Calculations on CsGeClI2 [Pmmm] with DFT-PBE yield a B$_0$ of 18 GPa. Calculations on Au$_2$CdGeSe$_4$ [I$\bar{4}$2m, no. 121] with HSE03 yield a computed energy gap of 0.00 eV. Calculations on Ga$_4$ScAlN$_6$ [Cm, no. 8] (-3.6% uniaxial deformation along [001]) with DFT-r2SCAN yield a distance from aluminum to the furthest atom in its first coordination sphere of 1.923 Å and an average lateral strain of 1.091 %. With DFT-PBE, we obtain for WVCN [P2/m, no. 10] (remark: doubtful: it includes the strain energy of another functional's geometry) a ΔH$_f$ of -0.42 eV atom⁻¹.